Task: estimate the r2SCAN+rVV10 result for a surface Hf atom (bonded to 6 O, and to F of the adsorbate; 1.6 Å below the adsorbate-free surface's top heavy atom; one of 2 alike) beside intact adsorbed BF3 on hydroxylated monoclinic HfO2(-111), with 2.3 terminal OH and 2.3 bridging OH per nm² (coverage 0.76 per nm²).
Answer: shortest bond length Hf-O 2.00 Å, longest bond length Hf-O 2.45 Å and bond length Hf-F (to the adsorbate) 2.28 Å